Simulation summary

optB88-vdW//rev-vdW-DF2 gives Ir(C2H4)2(acac) on Ir(211) with 5.5 H atoms nm⁻² preadsorbed (1.82 nm² cell, acac: acetylacetonate) (remark: the same calculation in rev-vdW-DF2 missed its lab check on clean surfaces) an adsorption energy (negative if bound) of -1.98 eV.
r2SCAN predicts that the Sc_Hf–Vac_O pair in baddeleyite-type HfO2 (charge -1, on the O site with 4 Hf at 2.14 to 2.25 Å) (remark: such values missed their lab check) has an initial-state O 1s binding-energy shift from the perfect crystal (one atom 2.1 Å from the defect's centre) of -0.39 eV, an initial-state O 1s binding-energy shift from the perfect crystal (one atom 2.2 Å from the defect's centre) of -0.43 eV, an initial-state O 1s binding-energy shift from the perfect crystal (mean over 2 atoms 2.3 Å from the defect's centre) of -0.43 eV, an initial-state O 1s binding-energy shift from the perfect crystal (one atom 2.9 Å from the defect's centre) of -0.12 eV, an initial-state O 1s binding-energy shift from the perfect crystal (one atom 3.0 Å from the defect's centre) of -0.43 eV and an initial-state O 1s binding-energy shift from the perfect crystal (one atom 3.1 Å from the defect's centre) of -0.21 eV.